First-principles data

[DFT-PBEsol] triclinic PbSi3Ge8 [#1]: aggregate shear-wave velocity V_S = 2.911 km/s, Debye characteristic temperature from elastic data = 336.6 K